Computed values

BaSb2F12 [P-1], scheme: MBD-FI, parts: layers by HSE06 without dispersion (on r²SCAN+rVV10's structures) → exfoliation energy (HSE06, no vdW correction) -4.1 meV Å⁻²
rhombohedral SiB2CS2 [R3m], scheme: MBD, parts: layers by HSE06 without dispersion (on r²SCAN+rVV10's structures) → exfoliation energy (HSE06, no vdW correction) -3.3 meV Å⁻²